r2SCAN + one-dimensional multiphonon theory with HSE06 coupling run on InGaZnO4 [No. 10], O vacancy, cation-ordered structure, O site coordinated by 1 Ga + 3 In, average distance 2.15 Å, total magnetic moment 0 μB for q = +2 and 1 μB for q = +1, metastable configuration for q = +1 (remark: one charge is never the lowest (negative U); one charge would lose its carrier to a band; from an extrapolated curve; near or past the s-wave limit, so it only shows fast capture; such values missed their lab check badly, and real capture can be far faster) finished: direct multiphonon capture cross-section at 300 K (electron capture at charge +2) = 1.2e-14 cm²
GGA-PBEsol run on Cu [Fm-3m], adsorbed atomic N on the (111) surface, unreconstructed, with the A step (close-packed, with a square microfacet), on the vicinal (557) surface with terraces 12.4 Å wide, one N per 7.6 Å of step, with N in the terrace's middle, in an fcc hollow, bonded to 3 Cu of the terrace (remark: converged only to about 0.04 eV) finished: change in the work function from the clean surface's = 0.21 eV
transition-state theory on rev-vdW-DF2//r2SCAN+rVV10 run on pristine Mo(110), reaction NMe3 → C3H8N* + H* (by C-H scission; NMe3 = trimethylamine), supercell area 1.12 nm², p_gas = 10 Pa (remark: this method missed its lab check on sticking probabilities) finished: Arrhenius activation energy of the reaction from the adsorbed state (250 °C) = 0.43 eV, log10 of the rate constant of the reaction from the adsorbed state in s⁻¹ (250 °C) = 8.3, log10 of the reverse rate constant in s⁻¹ (250 °C) = 0.7, log10 of the reaction probability per collision (250 °C) = 0.0
LC-ωPBE-D3(BJ)/SMD//B3LYP-D4 run on water attack on cluster-modeled SiO2 (Si(OH)3-OSiH3) with Si-O bond rupture in aqueous solution, neat H₂O, 6 added explicit H₂O, associative route other than the lowest-lying one located (remark: this method missed its lab check) finished: Gibbs energy barrier at 25 °C (largest rise from the reactants or any minimum reached first) = 77.3 kJ/mol
r2SCAN+rVV10 run on Pbcn-HfO2 containing 3.12 at.% Al (cation basis) and 1.56 at.% F (anion basis), no applied stress, one SQS realization with cell contents Hf31AlO63F finished: effective coordination number of F = 2.8, mean bond length of F = 2.204 Å
r2SCAN ΔSCF on r2SCAN+rVV10 geometries run on bare Ir(111) surface, surface Ir atom (bonded to 9 Ir, and to C of the adsorbate; 0.1 Å above the adsorbate-free surface's top heavy atom) beside intact adsorbed hexafluoroacetylacetone (enol), surface coverage 0.98 nm⁻² (remark: its lab check passed, but had no case like this) finished: core-level Ir 4f7/2 binding energy (from the Fermi level, calibrated to one measured line) = 60.44 eV, core-level Ir 4f7/2 binding-energy shift (relative to the substrate's own line) = -0.37 eV, initial-state part of the Ir 4f7/2 shift (relative to the substrate's own line) = -0.50 eV, final-state (screening) part of the Ir 4f7/2 shift (relative to the substrate's own line) = 0.13 eV
B2GP-PLYP-D3(BJ)//ωB97X-D3(BJ) run on dipolar dissociation (DD) channel e⁻ + NbF5(NH3) → F⁻ + [NbF4(NH3)]⁺ + e⁻ (gas phase) (remark: not checked against measurements) finished: thermochemical threshold energy at 0 K = 9.23 eV
B2GP-PLYP-D3(BJ)//ωB97X-D3(BJ) run on gas-phase dissociative electron attachment e⁻ + LaCl2(NMe2) → LaCl2⁻ + NMe2 (remark: not checked against measurements) finished: thermochemical threshold energy at 0 K = 2.46 eV
LC-ωPBE run on dangling bond on an As atom bonded to one Al, one Ga and one In, near the interface of Al2O3 with As-terminated In0.5Ga0.5As(001), 1.1 Å into the In0.5Ga0.5As from interface 1, the upper As-terminated (001) face of In0.5Ga0.5As against Al2O3, total charge 0, reaction: As• + H2 → As-H + H (remark: one path at one site in one model; the released atom ends up bonded, not free; not checked against measurements) finished: energy of the initial state relative to the neutral dangling bond alone and H2 in the gas = 0.27 eV, energy of the final state relative to the neutral dangling bond alone and H2 in the gas = -0.32 eV, reaction energy from separated reactants to separated products = 1.52 eV
PBE0-D3(BJ)/SMD//B3LYP-D4 with no outer waters run on the aqueous equilibrium [Sr(H2O)9]²⁺ + HPO4²⁻ ⇌ [Sr(HPO4)(H2O)7] + 2 H2O, ligand, in any protonation state: phosphate (remark: the same calculation in ωB97M-V/SMD missed its lab check; the method's mean absolute error on like measurements is 8.8 log units) finished: log10 of the binding constant at 25 °C = 9.4
ωB97X-D3(BJ) run on gaseous POCl2⁻, singlet, anion of: dichlorooxophosphorus finished: Hirshfeld charge on the P atom = 0.14 e, Hirshfeld charge on the O atom = -0.45 e, Hirshfeld charge on each Cl atom = -0.34 e
HSE run on F_O in amorphous In-Ga oxide (In:Ga = 1:5), site average, EF at the conduction-band edge, referenced to ½F2 and ½O2 (remark: a learned potential made the glass; not checked against measurements) finished: formation energy (charge +1) = -0.11 eV
HSE06 ΔSCF on r2SCAN geometries run on 4H-SiC, substitutional Mo impurity at the Si site, 4H polytype, charge +2, on the Si site with 4 C at 1.89 to 1.90 Å, atom: Mo with 4 C at 1.94 to 1.96 Å, part of the defect (remark: such values missed their lab check, which had only other elements) finished: core-level Mo 3d binding-energy shift (relative to interstitial Mo at charge 0) = 5.00 eV
HSE06 on r2SCAN geometries run on interstitial K in amorphous Al2O3, q = +1, EF = Eg/2 above the VBM, average of the lowest-energy sites of all cells (remark: not checked against measurements; a learned potential made the glass; the glass settled further in some cells) finished: solution energy (against a free K atom) = -2.07 eV
RPBE//rev-vdW-DF2 run on *Al(CH3CH(CH2)CH3)3Cl + *Ta(CH3)3Cl → *Al(CH3CH(CH2)CH3)2Cl + *Ta(CH3CH(CH2)CH3)(CH3)3Cl over Al3Ta(110) (Al-terminated) (remark: this method puts whole depositions too far uphill; a pose with a barely broken bond is lower) finished: reaction energy (each species adsorbed separately) = 1.11 eV
scalar-relativistic Hartree-Fock run on an isolated pair of neutral Li and In atoms, lowest electronic state found, relative to the separate atoms (remark: not checked against measurements) finished: interaction energy (0.1 Å apart) = 9842.6 eV, interaction energy (0.125 Å apart) = 6784.8 eV, interaction energy (0.15 Å apart) = 4936.3 eV, interaction energy (0.2 Å apart) = 2933.9 eV, interaction energy (0.25 Å apart) = 1894.1 eV, interaction energy (0.3 Å apart) = 1262.3 eV